Computed values

[r²SCAN] KPt2 (100) (Fd-3m, No. 227): specific surface energy = 1.0 J m-2
[r²SCAN] Cd4MnTe5 (I-4, No. 82): K0 = 40 GPa
[AMSET (on HSE06's bands)] SrSn3Te4 (Pm, No. 6): electron drift mobility in the photodiode = 112.5 cm2/V·s, hole drift mobility in the photodiode = 69.4 cm2/V·s
[r²SCAN] YCoSb2 (P4/nmm): mass density = 7.29 g cm⁻³, decomposition energy ΔEd (compound minus competing phases) = 110 meV atom⁻¹, cohesive energy = 4.12 eV atom⁻¹, N(EF) = 0.37 per eV per atom
[r²SCAN] Li2MgGeO4 (Pc): heat of formation = -2.4 eV atom⁻¹
[HSE06] BaTiOF4 (Pbcm, No. 57): computed electronic band gap = 5.2 eV
[r²SCAN] Mg2Al3B10 (P6/mmm): mass density = 2.99 g cm⁻³, decomposition energy ΔEd (compound minus competing phases) = 0 meV atom⁻¹, cohesive energy = 5.23 eV atom⁻¹, N(EF) = 0.09 per eV per atom
[r²SCAN] Ba3SrMg2Si4O14 (Cm, No. 8): K0 = 91 GPa
[time-dependent r2SCAN] spinel magnesium chromite: main EELS peak energy (TDDFT) = 25.5 eV
[r2SCAN+rVV10] BiScO4 (I41md, No. 109): volume = 13 A^3/atom
[r2SCAN+rVV10] In3Se2 (R-3m, No. 166): mean interband contribution to Im ε between 800 and 2500 nm = 16.3, spectrally averaged (700–1350 nm) volume-normalised absorption of a small nanosphere in water = 21.59 μm² per μm³, spectrally averaged (400–700 nm) volume-normalised absorption of a small nanosphere in water = 9.3 μm² per μm³
[HSE06] CsLiF2 (C2/c, No. 15): computed electronic band gap = 8.7 eV
[Kwant, on bands from HSE06 with spin-orbit coupling] CsCu5Se3 (Pmma, No. 51), plane: (0 1 0), donors: 4.5, acceptors: 4.5, bias: 0.3, permittivity: 10.8 (remark: with a chosen permittivity of 10.8): tunneling current density at 0.3 V reverse bias = 4.2 log₁₀ of A/cm², zero-bias tunneling resistance = -2.8 log₁₀ of Ω cm², peak forward tunneling current density = 0.51 log₁₀ of A/cm²
[Boltzmann equation in PET-OMat, on a structure that the potential relaxed and DFT didn't] Ca2Mn3O8 (C2/m), temperature: 300 (remark: without scattering by spins): orientationally averaged κph at T = 300 K from the BTE with MLIP force constants = 13.31 W/(m K), lattice thermal conductivity along the most conductive direction at 300 K from the Boltzmann transport equation with a machine-learned potential = 16.05 W/(m K), κL along the lowest-κ direction at 300 K (MLIP, BTE) = 8.88 W/(m K), max-to-min anisotropy ratio of the phonon thermal conductivity at 300 K from BTE calculations with a machine-learned force field = 1.81, average lattice thermal conductivity without isotope scattering at 300 K from the Boltzmann transport equation with a machine-learned interatomic potential = 13.41 W/(m K), lattice contribution to the a-axis thermal conductivity at 300 K (MLFF + BTE) = 9.37 W/(m K)
[r²SCAN] AcRh2Sn2 (112) (P4/nmm, No. 129): workfunction = 3.8 eV
[r²SCAN] TiSnS2 (0001) (R-3m, No. 166): specific surface energy = 0.3 J m-2